Computed values

Within r2SCAN, HfZr3O8 [C222] (remark: doubtful: it includes the strain energy of another functional's geometry) is found to have a formation energy of -3.71 eV/atom.

CsKH6GeO6 [R3] was studied in PBE, where its formation energy equals -1.30 eV/atom.

Within PET-OMat-S (machine-learned potential), RhCo2Ag [P3m1] is found to have a formation energy of 0.19 eV/atom.

rutile tantalum(IV) oxide [P42/mnm] was studied in PBE (remark: doubtful: it includes the strain energy of another functional's geometry), where its formation energy equals -2.55 eV/atom.